Simulation summary

When Hf on Al's site next to interstitial N in wurtzite AlN (space group P63mc) (charge +1, spin 1/2, about C1 symmetry, nucleus: Al with 4 N at 1.86 to 1.89 Å, 5.21 Å from the atom with the most spin) is calculated with DD-PBE0 on HSE06 geometries (remark: the isotropic part lacks core polarization), the isotropic ²⁷Al hyperfine coupling a is 6.02 MHz and the axial ²⁷Al hyperfine coupling b (A∥ = a + 2b) is 0.85 MHz.
When the Zn–Zr complex (Zn_Al–Zr_Al) in corundum (aluminum(III) oxide) (charge -1, spin 1/2, about C1 symmetry, nucleus: Al with 6 O at 1.78 to 2.01 Å, 3.64 Å from the atom with the most spin) is calculated with DFT-HSE06 (remark: the isotropic part lacks core polarization), the isotropic ²⁷Al hyperfine coupling a is 25.3 MHz and the axial ²⁷Al hyperfine coupling b (A∥ = a + 2b) is 1.21 MHz.